DFT results

| Formula | Symmetry | System | Functional | Result |
|---|---|---|---|---|
| orthorhombic SrPd6Pt6 | Immm, orthorhombic | - | DFT (r2SCAN) | V_zz at the Sr nucleus 0.53 ×10²¹ V/m²; (V_xx − V_yy)/V_zz at the Sr site 0.27; modulus of the strontium nuclear quadrupole coupling e²Qq/h 3.91 MHz; position of the highest-frequency peak in the strontium NQR spectrum 0.647 MHz |
| tetragonal Rb2TaOF5 | I4mm, tetragonal | - | hybrid DFT (HSE06) | calculated energy gap 7.13 eV |
| cubic ScIrSb | F-43m, cubic | - | DFT (r2SCAN) | Bader volume averaged over Sc sites 11.0 Å3; Bader volume averaged over Ir sites 26.5 Å3; Bader volume averaged over Sb sites 25.3 Å3 |
| tetragonal Gd2IrPb | P4/mmm, tetragonal | 155Gd Mössbauer spectroscopy | DFT (r2SCAN) | δ(Gd) relative to the SmPd3 source 0.23 mm/s; Gd quadrupole interaction eQV_zz -1.03 mm/s; V_zz at the Gd nucleus -2.35 ×10²¹ V/m²; (V_xx − V_yy)/V_zz at the Gd site 0.00 |
| monoclinic MnScInSe3 | P2_1/m, monoclinic | - | hybrid DFT (HSE06) | calculated minimum direct band gap 1.84 eV |
| monoclinic C13H12ClNO | P2_1, monoclinic | - | r2SCAN+rVV10 | ΔE_f -0.18 eV/atom |
| monoclinic Hg2PuF4 | C2/m, monoclinic | - | hybrid DFT (HSE06) | calculated energy gap 0.00 eV |
| monoclinic Cs2Rb(CO3)2 | C2/m, monoclinic | - | hybrid DFT (HSE06) | calculated minimum direct band gap 0.21 eV |
| tetragonal MgPt4In3 | I4/mmm, tetragonal | - | DFT (r2SCAN) | imaginary part of the interband dielectric function at 3 eV 10; imaginary part of the interband dielectric function at 5 eV 7.4 |
| rhombohedral V5Ga2C3 | R-3m, rhombohedral | - | DFT (r2SCAN) | wavelength at the reflectance minimum 580 nm; reflectance R(λ_dip) 48 % |
| monoclinic KTl2CeCl6 | P2_1/c, monoclinic | - | r2SCAN+U | distance between the nearest cerium and chlorine atoms 2.77 Å; distance between the nearest potassium and chlorine atoms 3.08 Å; distance between the nearest thallium and chlorine atoms 3.13 Å |
| tetragonal Nb4MoGe3 | I4/mcm, tetragonal | - | DFT (r2SCAN) | V_zz at the Nb nucleus -1.65 ×10²¹ V/m²; (V_xx − V_yy)/V_zz at the Nb site 0.13; modulus of the niobium nuclear quadrupole coupling e²Qq/h 12.8 MHz; position of the highest-frequency peak in the niobium NQR spectrum 2.13 MHz; V_zz at the Mo nucleus -5.40 ×10²¹ V/m²; (V_xx − V_yy)/V_zz at the Mo site 0.00 |
| monoclinic NbMnPd4 | C2/m, monoclinic | - | DFT (r2SCAN) | Bader volume averaged over Nb sites 13.4 Å3; Bader volume averaged over Mn sites 11.3 Å3; Bader volume averaged over Pd sites 16.7 Å3 |
| monoclinic SrAuSn2 | P2_1/m, monoclinic | - | DFT (r2SCAN) | imaginary part of the interband dielectric function at 3 eV 15; imaginary part of the interband dielectric function at 5 eV 5.3 |
| tetragonal K7O2Cl3 | I4/mmm, tetragonal | - | r2SCAN+rVV10 | average partial charge on potassium by Bader partitioning 0.81 e; average partial charge on oxygen by Bader partitioning -1.51 e; average partial charge on chlorine by Bader partitioning -0.87 e |
| tetragonal Y2AgAl | P4/mmm, tetragonal | - | DFT (r2SCAN) | color coordinate L* 75; CIELAB a* 1; CIELAB b* 5; CIELAB chroma C* 5 |
| triclinic C14H16N6NiO4S2 | P-1, triclinic | - | hybrid DFT (HSE06) | calculated minimum direct band gap 4.01 eV |
| monoclinic Ti5P2 | C2/c, monoclinic | - | DFT (r2SCAN) | average partial charge on titanium by Bader partitioning 0.89 e; average partial charge on phosphorus by Bader partitioning -2.22 e |
| orthorhombic Y2AgZn5 | Cmcm, orthorhombic | - | DFT (r2SCAN) | Y 4d partial density of states at the Fermi level per eV per Y atom 1.03; Ag 4d partial density of states at the Fermi level per eV per Ag atom 0.053; Zn 3d partial density of states at the Fermi level per eV per Zn atom 0.009 |
| trigonal KEu(SO4)2 | P-3m1, trigonal | - | hybrid DFT (HSE06) | calculated minimum direct band gap 2.87 eV |
| Ru(CO)6(BF4)2 | I4/m | - | r2SCAN+rVV10 shifted to the HSE06 gap | static refractive index n(0) 1.60; ε_∞ 2.57; optical constant n at 589 nm 1.62; Δn (long-wavelength limit) 0.001; 589 nm birefringence 0.001; V_d 47 |
| Sr2MgCu3Ge4 | P-4m2 | - | DFT (r2SCAN) | Sr 4d partial density of states at the Fermi level per eV per Sr atom 0.30; Cu 3d partial density of states at the Fermi level per eV per Cu atom 0.16; Ge 4s partial density of states at the Fermi level per eV per Ge atom 0.047; Ge 4p partial density of states at the Fermi level per eV per Ge atom 0.59 |
| orthorhombic BaCuPuTe3 | Cmcm, orthorhombic | - | r2SCAN+rVV10 | Bader volume averaged over Ba sites 28.4 Å3; Bader volume averaged over Cu sites 16.6 Å3; Bader volume averaged over Pu sites 22.4 Å3; Bader volume averaged over Te sites 41.1 Å3 |
| monoclinic CaY2Si2S8 | Cc, monoclinic | - | DFT (r2SCAN) | elastic stiffness C44 12.5 GPa; elastic stiffness C55 12.4 GPa; elastic stiffness C66 19.8 GPa; elastic stiffness C15 2.0 GPa; elastic stiffness C25 2.7 GPa; elastic stiffness C35 -0.9 GPa |